First-principles data

Task: estimate the r2SCAN result for Ti₄WIn₃ in P4/mmm, #123.
Answer: resistivity from phonons at 300 K (in the basal plane) 58.96 μΩ cm, resistivity from phonons at 300 K (along c) 943.8 μΩ cm, electron-phonon coupling constant λ 0.610 and electrons' mean free path at 300 K 2.780 nm

Q: What does r2SCAN give for LaLuH4 in P4/nmm (2 + 2 superlattice)?
A: The resistivity from phonons at 300 K (in the basal plane) is 20.09 μΩ cm, the resistivity from phonons at 300 K (along c) is 28.37 μΩ cm, the electron-phonon coupling constant λ is 0.327 and the electrons' mean free path at 300 K is 7.931 nm.

Q: What does PBEsol give for Rh₃Zn in P4/mmm, #123?
A: The resistivity from phonons at 300 K (in the basal plane) is 9.189 μΩ cm, the resistivity from phonons at 300 K (along c) is 14.99 μΩ cm, the electron-phonon coupling constant λ is 0.294 and the electrons' mean free path at 300 K is 7.492 nm.

Task: estimate the r2SCAN result for AuPd4In in P3m1 (on the lattice of AuAg4In).
Answer: resistivity from phonons at 300 K (in the basal plane) 29.98 μΩ cm, resistivity from phonons at 300 K (along c) 45.50 μΩ cm, electron-phonon coupling constant λ 0.476 and electrons' mean free path at 300 K 4.677 nm

Q: What does r2SCAN give for Zr₃MoIn₂C₂ in P3m1, #156?
A: The resistivity from phonons at 300 K (in the basal plane) is 32.49 μΩ cm, the resistivity from phonons at 300 K (along c) is 187.6 μΩ cm and the electrons' mean free path at 300 K is 9.500 nm.

Task: estimate the r2SCAN result for Mg₄IrPdGe₂ in P6̄m2, #187.
Answer: resistivity from phonons at 300 K (in the basal plane) 6.664 μΩ cm, electron-phonon coupling constant λ 0.190 and electrons' mean free path at 300 K 21.80 nm

Task: estimate the r2SCAN result for NbW₂Mo₂C₅ in P3m1, #156.
Answer: resistivity from phonons at 300 K (in the basal plane) 18.25 μΩ cm, resistivity from phonons at 300 K (along c) 66.01 μΩ cm, electron-phonon coupling constant λ 0.315 and electrons' mean free path at 300 K 9.240 nm

Task: estimate the r2SCAN result for ZrNbCGa in P3̄m1, #164.
Answer: resistivity from phonons at 300 K (in the basal plane) 47.61 μΩ cm, resistivity from phonons at 300 K (along c) 41.96 μΩ cm, electron-phonon coupling constant λ 0.373 and electrons' mean free path at 300 K 6.898 nm